According to transition-state theory on HSE06-D3(BJ)//r2SCAN+rVV10 with a CCSD(T) cluster correction, the etch step (*O)SiF3 + HF(g) + MeOH(g) → *OH + CH3OH(g) + SiF4(g) (HF breaking the last Si-O back bond, with MeOH as the proton's relay; once the site has reacted with 1 HF) on α-quartz SiO2(0001) with 9.7 geminal silanols per nm² (1.44 nm² cell) (remark: r2SCAN+rVV10 missed its lab check on barriers) has a log10 of the elementary-step rate constant in s⁻¹ from the adsorbed state at T = 25 °C of -12.3, a log10 of the elementary-step rate constant in s⁻¹ from the adsorbed state at T = 250 °C of -2.9 and a log10 of the elementary-step rate constant in s⁻¹ from the adsorbed state at T = 600 °C of 2.2.

At the transition-state theory on HSE06-D3(BJ)//r2SCAN+rVV10 with a CCSD(T) cluster correction level, the etch step (*Si)2(*SiBr)SiBr + H2O(g) + H2O(g) → (*Si)2(*SiBr)Si(OH) + HBr(g) + H2O(g) (H2O replacing Br, with a second H2O as the proton's relay) on Si(100)-(2×1), with one Br on each dimer atom (1.18 nm² cell) (remark: r2SCAN+rVV10 missed its lab check on barriers) shows a log10 of the elementary-step rate constant in s⁻¹ from the adsorbed state at T = 25 °C of -4.5, a log10 of the elementary-step rate constant in s⁻¹ from the adsorbed state at T = 250 °C of 0.7 and a log10 of the elementary-step rate constant in s⁻¹ from the adsorbed state at T = 600 °C of 3.3.